[SevenNet-0 (machine-learned potential)] NbSi7C8 in Cm: polycrystalline shear modulus in the Voigt-Reuss-Hill approximation = 99.32 GPa, polycrystalline Young's modulus (Hill) = 254.7 GPa, VRH Poisson's ratio = 0.282, polycrystalline longitudinal sound velocity = 9.451 km s⁻¹, vt (polycrystal) = 5.207 km s⁻¹, Debye characteristic temperature from elastic data = 778.6 K
[DFT (r2SCAN)] La1 N1 in P63mc, with the lattice vectors of AcN: computed bandgap energy = 1.54 eV
[revPBE] ordered TlGaSe0.5Te1.5 in Pma2 (remark: doubtful: it includes the strain energy of another functional's geometry): heat of formation = -0.42 eV/atom
[DFT-PBEsol] HfSi3O8 in C2/m (remark: doubtful: it includes the strain energy of another functional's geometry): heat of formation = -2.79 eV/atom
[DFT-PBE] O2 Ru1 in P42/mnm, at a pressure of 3 GPa: volumetric change = -1.155 %
[DFT (r2SCAN)] Ge1 Se1, 2D sheet, biaxial strain ε∥ = +1%: ionization energy = 4.38 eV
[DFT-PBEsol] Re4S3Se2Te3 in P3m1: N(E) within ~0.4 eV of EF = 0.762 states/eV per atom
[DFT-PBEsol] Ag1 Cu1 O1 in Cmme, -1% axial strain in the [001] direction (remark: doubtful): unit-cell edge length b = 7.598 Å, c lattice constant = 3.879 Å
[rev-vdW-DF2] InB5N3P3 in P3m1: heat of formation = -0.28 eV/atom
[DFT-PBE] Ce2O2Te in I4/mmm: heat of formation = -2.85 eV/atom
[DFT-PBE] Sn2ZrTiO6 in Amm2, -1.5% biaxial strain in the (001) plane: computed lowest direct bandgap = 2.061 eV
[DFT-PBEsol] Fe1 S5 Th2 in C2/c, magnetic moments reversed on every other (001) plane: maximum atom-resolved spin moment = 3.032 Bohr magnetons, relative energy vs. the run started from ferromagnetic order = -99.45 meV per Fe atom